Relaxed structures from a DFT study of Mn on Si's site at the Lomer edge dislocation in Si (Fd-3m)

They can include metastable forms and reference structures, such as a clean host or a free molecule. Learned potentials proposed many of the starting structures, and made any amorphous part.

The defect in the dipole's cell (MnSi559, net moment 3 μB), relaxed in r2SCAN:
560
Lattice="19.118 -19.3038 -1.9265 19.1181 19.3038 1.9234 0 0 15.3992" pbc="T T T"
Si 19.195 -17.247 -0.002
Si 21.213 -15.864 -0.002
Si 17.384 -15.841 -0.002
Si 15.895 -11.675 -0.002
Si 19.628 -11.735 -0.002
Si 23.468 -11.728 -0.002
Si 12.123 -11.561 -0.003
Si 25.448 -10.364 -0.002
Si 14.047 -10.295 -0.002
Si 17.785 -10.311 -0.002
Si 21.552 -10.339 -0.002
Si 8.274 -6.473 0
Si 12.116 -6.474 -0.001
Si 15.831 -6.304 -0.001
Si 19.544 -6.173 -0.002
Si 23.41 -6.151 -0.002
Si 27.364 -6.033 -0.003
Si 31.287 -6.045 -0.003
Si 10.195 -5.239 -0.001
Si 6.492 -5.023 0
Si 13.899 -5.023 -0.001
Si 17.584 -4.808 -0.002
Si 21.413 -4.782 -0.002
Si 25.306 -4.728 -0.003
Si 33.343 -4.741 -0.002
Si 29.337 -4.583 -0.003
Si 9.004 -1.244 -0.001
Si 11.386 -1.245 0
Si 5.411 -0.765 0
Si 14.979 -0.762 -0.001
Si 1.541 -0.708 0
Si 18.861 -0.685 -0.001
Si 26.767 -0.721 -0.004
Si 35.906 -0.666 -0.003
Si 31.963 -0.552 -0.003
Si 22.8 -0.477 -0.002
Si 18.849 -18.591 1.924
Si 17.577 -14.484 1.922
Si 21.393 -14.493 1.923
Si 19.529 -13.103 1.923
Si 23.394 -13.132 1.922
Si 15.825 -12.989 1.923
Si 10.191 -9.017 1.923
Si 14.05 -9.009 1.923
Si 17.789 -8.973 1.922
Si 21.556 -8.946 1.921
Si 25.451 -8.928 1.922
Si 29.314 -8.927 1.923
Si 12.124 -7.75 1.924
Si 8.262 -7.749 1.924
Si 15.895 -7.619 1.923
Si 23.474 -7.559 1.92
Si 19.635 -7.547 1.92
Si 27.381 -7.481 1.922
Si 10.196 -3.993 1.924
Si 6.585 -3.722 1.925
Si 13.809 -3.722 1.924
Si 17.402 -3.447 1.92
Si 21.258 -3.377 1.898
Si 25.204 -3.328 1.923
Si 33.474 -3.344 1.923
Si 29.363 -3.154 1.949
Si 8.507 -2.478 1.924
Si 11.886 -2.478 1.925
Si 4.988 -2.098 1.925
Si 15.406 -2.096 1.923
Si 19.212 -2.034 1.918
Si 27.16 -1.958 1.94
Si 35.575 -2.02 1.922
Si 23.12 -1.947 1.892
Si 31.582 -1.902 1.926
Si 7.935 1.896 1.924
Si 12.44 1.895 1.924
Si 3.935 2.024 1.925
Si 16.432 2.027 1.925
Si 20.271 2.079 1.93
Si 23.945 2.117 1.908
Si 34.514 2.1 1.92
Si 27.603 2.429 1.896
Si 30.992 2.48 1.92
Si 10.187 3.111 1.924
Si 6.04 3.345 1.924
Si 14.33 3.346 1.925
Si 18.261 3.452 1.928
Si 22.045 3.525 1.946
Si 25.653 3.652 1.887
Si 32.917 3.724 1.923
Si 29.279 3.97 1.912
Si 8.255 7.486 1.924
Si 12.127 7.484 1.924
Si 16.03 7.573 1.925
Si 19.865 7.578 1.928
Si 23.608 7.624 1.923
Si 27.373 7.739 1.92
Si 10.192 8.928 1.924
Si 14.054 8.935 1.925
Si 17.944 8.967 1.926
Si 21.719 8.987 1.924
Si 25.454 9.009 1.923
Si 29.307 9.005 1.922
Si 23.682 12.994 1.924
Si 16.114 13.138 1.925
Si 19.978 13.11 1.924
Si 18.115 14.499 1.924
Si 21.93 14.488 1.924
Si 19.198 -17.246 3.848
Si 21.214 -15.863 3.848
Si 17.389 -15.839 3.848
Si 15.895 -11.675 3.848
Si 19.628 -11.734 3.847
Si 23.468 -11.728 3.847
Si 12.121 -11.564 3.844
Si 25.448 -10.364 3.847
Si 14.045 -10.296 3.846
Si 17.785 -10.311 3.847
Si 21.551 -10.338 3.846
Si 8.274 -6.475 3.85
Si 12.114 -6.477 3.85
Si 15.831 -6.305 3.847
Si 19.548 -6.167 3.836
Si 23.403 -6.156 3.845
Si 27.359 -6.036 3.849
Si 10.195 -5.24 3.849
Si 6.492 -5.024 3.85
Si 13.898 -5.025 3.849
Si 17.584 -4.806 3.845
Si 21.417 -4.769 3.83
Si 25.297 -4.735 3.843
Si 33.342 -4.74 3.849
Si 9.002 -1.244 3.849
Si 11.384 -1.246 3.849
Si 14.974 -0.764 3.848
Si 1.54 -0.707 3.85
Si 18.848 -0.701 3.847
Si 22.721 -0.658 3.848
Si 35.904 -0.665 3.847
Si 26.681 -0.561 3.823
Si 31.964 -0.545 3.847
Si 7.544 0.545 3.849
Si 12.838 0.545 3.849
Si 3.603 0.67 3.85
Si 16.779 0.673 3.848
Si 20.653 0.724 3.844
Si 24.528 0.766 3.815
Si 34.096 0.767 3.847
Si 28.119 1.238 3.844
Si 30.502 1.242 3.845
Si 10.188 4.573 3.849
Si 6.166 4.743 3.849
Si 25.591 4.986 3.821
Si 33.015 5.025 3.847
Si 29.301 5.222 3.837
Si 8.228 6.038 3.849
Si 12.149 6.037 3.85
Si 23.68 6.304 3.843
Si 27.374 6.447 3.833
Si 31.222 6.462 3.842
Si 21.723 10.322 3.85
Si 25.456 10.292 3.848
Si 19.878 11.743 3.85
Si 23.613 11.681 3.849
Si 22.12 15.845 3.849
Si 18.297 15.869 3.849
Si 20.312 17.252 3.849
Si 31.291 -6.053 3.858
Si 29.34 -4.601 3.862
Si 5.41 -0.764 3.85
Si 14.209 4.743 3.85
Si 18.096 4.818 3.854
Si 21.894 4.854 3.873
Si 16.098 6.173 3.852
Si 19.948 6.22 3.859
Si 14.059 10.367 3.85
Si 17.952 10.353 3.852
Si 16.036 11.738 3.851
Si 12.137 11.815 3.851
Si 18.849 -18.59 5.773
Si 17.579 -14.482 5.773
Si 21.393 -14.492 5.773
Si 19.531 -13.101 5.773
Si 23.394 -13.131 5.772
Si 15.827 -12.987 5.774
Si 10.186 -9.029 5.773
Si 14.048 -9.012 5.773
Si 17.79 -8.969 5.769
Si 21.553 -8.946 5.771
Si 25.449 -8.93 5.772
Si 29.313 -8.927 5.773
Si 8.263 -7.751 5.774
Si 12.119 -7.757 5.773
Si 15.893 -7.62 5.772
Si 23.471 -7.56 5.77
Si 19.636 -7.542 5.765
Si 27.377 -7.483 5.773
Si 10.193 -3.994 5.774
Si 6.583 -3.722 5.774
Si 13.805 -3.723 5.774
Si 17.39 -3.454 5.772
Si 21.22 -3.425 5.771
Si 25.168 -3.34 5.769
Si 33.465 -3.34 5.772
Si 29.32 -3.116 5.77
Si 8.505 -2.478 5.774
Si 11.882 -2.479 5.774
Si 4.987 -2.098 5.775
Si 15.4 -2.097 5.773
Si 19.199 -2.046 5.772
Si 23.062 -2.014 5.773
Si 35.57 -2.018 5.772
Si 27.06 -1.893 5.766
Si 31.569 -1.894 5.772
Si 7.936 1.896 5.774
Si 12.445 1.895 5.774
Si 3.936 2.024 5.775
Si 16.445 2.024 5.774
Si 20.303 2.059 5.774
Si 24.104 2.101 5.761
Si 34.521 2.101 5.771
Si 27.621 2.471 5.769
Si 31 2.477 5.77
Si 10.19 3.111 5.774
Si 6.041 3.345 5.774
Si 14.338 3.344 5.774
Si 18.285 3.441 5.774
Si 22.112 3.464 5.771
Si 25.7 3.718 5.768
Si 32.923 3.723 5.772
Si 29.308 3.988 5.77
Si 8.255 7.486 5.774
Si 12.127 7.484 5.775
Si 16.032 7.573 5.777
Si 19.867 7.577 5.783
Si 23.614 7.619 5.771
Si 27.369 7.727 5.763
Si 10.192 8.928 5.774
Si 14.054 8.935 5.776
Si 17.945 8.966 5.779
Si 21.724 8.982 5.772
Si 25.456 9.006 5.772
Si 29.303 8.997 5.766
Si 23.682 12.994 5.774
Si 16.113 13.14 5.775
Si 19.979 13.11 5.775
Si 18.115 14.499 5.775
Si 21.93 14.488 5.774
Si 19.198 -17.246 7.698
Si 21.214 -15.863 7.698
Si 17.389 -15.839 7.698
Si 15.899 -11.67 7.698
Si 19.628 -11.733 7.698
Si 23.467 -11.728 7.697
Si 12.122 -11.564 7.703
Si 25.447 -10.365 7.697
Si 14.046 -10.295 7.7
Si 17.789 -10.304 7.698
Si 21.55 -10.337 7.697
Si 8.273 -6.475 7.699
Si 12.112 -6.478 7.697
Si 15.827 -6.307 7.698
Si 19.534 -6.184 7.698
Si 23.399 -6.16 7.697
Si 27.353 -6.033 7.697
Si 31.278 -6.037 7.697
Si 10.193 -5.24 7.699
Si 6.491 -5.024 7.699
Si 13.895 -5.027 7.697
Si 17.578 -4.811 7.698
Si 21.399 -4.797 7.697
Si 25.292 -4.735 7.696
Si 33.337 -4.738 7.697
Si 29.317 -4.572 7.697
Si 9.002 -1.244 7.699
Si 11.384 -1.246 7.699
Si 5.41 -0.765 7.7
Si 14.975 -0.764 7.698
Si 1.54 -0.707 7.7
Si 18.848 -0.705 7.698
Si 22.723 -0.661 7.698
Si 35.904 -0.665 7.697
Si 26.668 -0.549 7.697
Si 31.962 -0.544 7.697
Si 7.544 0.545 7.699
Si 12.839 0.545 7.699
Si 3.603 0.67 7.7
Si 16.782 0.67 7.698
Si 20.657 0.716 7.698
Si 24.532 0.765 7.698
Si 34.096 0.768 7.697
Si 28.121 1.243 7.697
Si 30.504 1.245 7.697
Si 10.19 4.573 7.699
Si 6.167 4.743 7.699
Si 14.214 4.741 7.699
Si 18.107 4.81 7.699
Si 21.925 4.817 7.7
Si 25.604 5.018 7.698
Si 33.018 5.025 7.697
Si 29.311 5.232 7.697
Si 8.229 6.037 7.699
Si 12.152 6.035 7.699
Si 16.106 6.168 7.699
Si 19.971 6.198 7.699
Si 23.679 6.308 7.699
Si 27.388 6.465 7.698
Si 31.231 6.47 7.697
Si 21.727 10.317 7.699
Si 25.458 10.29 7.698
Si 14.06 10.365 7.703
Si 17.95 10.358 7.699
Si 16.034 11.74 7.7
Si 19.881 11.741 7.699
Si 23.615 11.679 7.698
Si 12.138 11.811 7.705
Si 22.118 15.845 7.699
Si 18.293 15.87 7.699
Si 20.309 17.253 7.698
Si 18.849 -18.591 9.623
Si 17.577 -14.483 9.623
Si 21.392 -14.492 9.623
Si 19.529 -13.102 9.623
Si 23.393 -13.131 9.622
Si 15.827 -12.986 9.622
Si 10.191 -9.018 9.625
Si 14.051 -9.008 9.624
Si 17.791 -8.969 9.628
Si 21.553 -8.946 9.624
Si 25.449 -8.93 9.622
Si 29.313 -8.928 9.62
Si 12.124 -7.75 9.624
Si 8.262 -7.749 9.624
Si 15.895 -7.618 9.625
Si 23.471 -7.56 9.624
Si 19.637 -7.542 9.63
Si 27.378 -7.483 9.621
Si 10.194 -3.994 9.623
Si 6.583 -3.722 9.624
Si 13.804 -3.724 9.622
Si 17.39 -3.454 9.623
Si 21.22 -3.425 9.624
Si 25.168 -3.341 9.623
Si 33.465 -3.341 9.622
Si 29.32 -3.117 9.624
Si 8.505 -2.478 9.623
Si 11.882 -2.479 9.624
Si 4.987 -2.098 9.624
Si 15.4 -2.098 9.623
Si 19.199 -2.046 9.625
Si 23.063 -2.014 9.622
Si 35.571 -2.019 9.621
Si 27.06 -1.894 9.628
Si 31.57 -1.895 9.622
Si 7.936 1.896 9.624
Si 12.445 1.895 9.624
Si 3.936 2.024 9.624
Si 16.446 2.023 9.623
Si 20.303 2.058 9.623
Si 24.104 2.099 9.635
Si 34.521 2.101 9.621
Si 27.621 2.471 9.625
Si 31.001 2.477 9.624
Si 10.19 3.111 9.624
Si 6.041 3.345 9.624
Si 14.338 3.343 9.624
Si 18.285 3.441 9.623
Si 22.113 3.463 9.627
Si 25.701 3.717 9.628
Si 32.923 3.723 9.622
Si 29.308 3.988 9.624
Si 8.254 7.485 9.623
Si 12.128 7.482 9.623
Si 16.035 7.569 9.622
Si 19.867 7.577 9.614
Si 23.615 7.617 9.627
Si 27.37 7.728 9.632
Si 10.192 8.926 9.623
Si 14.058 8.929 9.623
Si 17.946 8.966 9.619
Si 21.725 8.982 9.625
Si 25.457 9.006 9.625
Si 29.304 8.998 9.628
Si 23.681 12.994 9.622
Si 16.11 13.141 9.624
Si 19.977 13.11 9.623
Si 18.113 14.499 9.623
Si 21.929 14.488 9.623
Si 19.195 -17.247 11.548
Si 21.212 -15.864 11.547
Si 17.384 -15.84 11.548
Si 15.895 -11.675 11.549
Si 19.628 -11.734 11.548
Si 23.468 -11.728 11.547
Si 12.123 -11.561 11.55
Si 25.448 -10.364 11.547
Si 14.047 -10.294 11.549
Si 17.785 -10.311 11.549
Si 21.552 -10.338 11.548
Si 8.274 -6.473 11.549
Si 12.116 -6.473 11.549
Si 23.404 -6.156 11.549
Si 31.292 -6.054 11.536
Si 27.36 -6.037 11.545
Si 10.195 -5.239 11.549
Si 6.492 -5.023 11.549
Si 13.9 -5.023 11.549
Si 25.298 -4.736 11.549
Si 33.343 -4.742 11.545
Si 29.341 -4.602 11.532
Si 9.002 -1.244 11.548
Si 11.384 -1.246 11.549
Si 5.41 -0.765 11.549
Si 14.975 -0.764 11.548
Si 1.54 -0.708 11.549
Si 18.848 -0.701 11.55
Si 22.723 -0.659 11.547
Si 35.905 -0.665 11.546
Si 31.964 -0.545 11.547
Si 7.544 0.545 11.549
Si 12.839 0.545 11.549
Si 3.603 0.669 11.549
Si 16.78 0.672 11.549
Si 34.096 0.767 11.546
Si 28.121 1.239 11.55
Si 30.503 1.243 11.55
Si 10.188 4.573 11.549
Si 6.166 4.743 11.549
Si 14.21 4.742 11.548
Si 18.098 4.816 11.544
Si 21.894 4.852 11.524
Si 33.017 5.027 11.546
Si 8.227 6.037 11.549
Si 12.149 6.036 11.548
Si 16.1 6.171 11.547
Si 19.95 6.22 11.537
Si 21.723 10.321 11.548
Si 25.456 10.293 11.548
Si 14.061 10.364 11.544
Si 17.953 10.353 11.546
Si 16.036 11.737 11.546
Si 19.879 11.743 11.547
Si 23.613 11.681 11.547
Si 12.139 11.81 11.541
Si 22.118 15.845 11.548
Si 18.293 15.869 11.548
Si 20.309 17.252 11.548
Si 15.832 -6.304 11.55
Si 19.549 -6.166 11.559
Si 17.584 -4.806 11.551
Si 21.418 -4.77 11.565
Si 26.683 -0.562 11.571
Si 20.654 0.722 11.552
Si 24.53 0.765 11.582
Si 25.593 4.985 11.574
Si 29.301 5.222 11.557
Si 23.681 6.302 11.555
Si 27.375 6.448 11.561
Si 31.223 6.462 11.552
Si 29.364 -3.154 13.444
Si 18.849 -18.591 13.473
Si 17.577 -14.483 13.473
Si 21.392 -14.493 13.472
Si 19.529 -13.103 13.473
Si 23.393 -13.132 13.472
Si 15.824 -12.989 13.473
Si 10.192 -9.017 13.473
Si 14.051 -9.009 13.473
Si 17.789 -8.972 13.474
Si 21.556 -8.946 13.473
Si 25.452 -8.929 13.472
Si 29.315 -8.927 13.471
Si 8.262 -7.748 13.474
Si 12.124 -7.75 13.473
Si 15.895 -7.619 13.474
Si 23.474 -7.559 13.474
Si 19.635 -7.547 13.475
Si 27.381 -7.481 13.472
Si 10.196 -3.993 13.474
Si 6.585 -3.722 13.474
Si 13.81 -3.72 13.474
Si 17.402 -3.447 13.476
Si 21.259 -3.377 13.497
Si 25.205 -3.329 13.469
Si 33.476 -3.345 13.471
Si 8.507 -2.478 13.474
Si 11.886 -2.478 13.474
Si 4.988 -2.098 13.474
Si 15.407 -2.095 13.474
Si 19.212 -2.034 13.479
Si 27.162 -1.958 13.453
Si 35.575 -2.02 13.471
Si 23.12 -1.947 13.503
Si 31.583 -1.904 13.467
Si 7.935 1.896 13.474
Si 12.44 1.895 13.474
Si 3.935 2.023 13.474
Si 16.433 2.026 13.473
Si 20.273 2.077 13.468
Si 23.949 2.114 13.491
Si 34.514 2.1 13.472
Si 27.604 2.429 13.499
Si 30.994 2.481 13.473
Si 10.187 3.111 13.474
Si 6.04 3.345 13.473
Si 14.33 3.345 13.473
Si 18.263 3.45 13.471
Si 22.048 3.523 13.452
Si 25.655 3.652 13.509
Si 32.918 3.725 13.47
Si 29.279 3.969 13.482
Si 8.255 7.486 13.473
Si 12.127 7.484 13.473
Si 16.031 7.573 13.472
Si 19.866 7.577 13.47
Si 23.609 7.624 13.474
Si 27.373 7.738 13.475
Si 10.192 8.927 13.473
Si 14.054 8.935 13.472
Si 17.945 8.966 13.472
Si 21.72 8.987 13.473
Si 25.454 9.009 13.473
Si 29.306 9.004 13.473
Si 23.682 12.994 13.473
Si 16.115 13.137 13.472
Si 19.978 13.11 13.473
Si 18.115 14.499 13.473
Si 21.93 14.488 13.473
Si 7.545 0.545 15.399
Si 12.84 0.546 15.398
Si 3.604 0.669 15.399
Si 16.783 0.678 15.399
Si 20.659 0.758 15.399
Mn 24.797 0.839 15.402
Si 34.095 0.762 15.396
Si 28.125 1.15 15.397
Si 30.514 1.244 15.396
Si 10.188 4.573 15.398
Si 6.166 4.743 15.398
Si 14.208 4.743 15.399
Si 18.094 4.818 15.398
Si 21.893 4.85 15.398
Si 25.592 5.009 15.398
Si 33.015 5.024 15.397
Si 29.302 5.229 15.397
Si 8.227 6.038 15.398
Si 12.148 6.037 15.398
Si 16.097 6.174 15.399
Si 19.949 6.219 15.398
Si 23.672 6.311 15.398
Si 27.379 6.459 15.398
Si 31.225 6.465 15.396
Si 21.722 10.322 15.398
Si 25.455 10.294 15.398
Si 14.059 10.367 15.398
Si 17.952 10.353 15.398
Si 16.036 11.738 15.398
Si 19.878 11.743 15.398
Si 23.613 11.682 15.398
Si 12.137 11.815 15.397
Si 22.12 15.844 15.398
Si 18.297 15.869 15.398
Si 20.312 17.252 15.398
